LAK on r2SCAN geometries predicts that an In atom (bonded to 6 O at 2.16 to 2.31 Å) in non-crystalline In-Ga oxide of metal composition In:Ga = 2:1 (defect-free, quenched sample 8) (remark: such values missed their lab check, which had only other elements; a learned potential made the glass) has a ¹¹⁵In C_Q of 212 MHz.